Simulation summary

formula  system  method  remark  surface-dipole contribution to the work function change on coating (vacuum-level step, no band bending) [eV]
bare rutile TiO2(110)  ordered monolayer of the sulfonic acid C12H26O3S (R-SO3H → RSO3* + H*, R = dodecyl, H* on a surface anion), 3.49 molecules per nm², 2 per cell  BEEF-vdW on rev-vdW-DF2 geometries  this kind of calculation missed its lab check; sensitive to the slab's thickness; such changes were mostly too negative  -0.79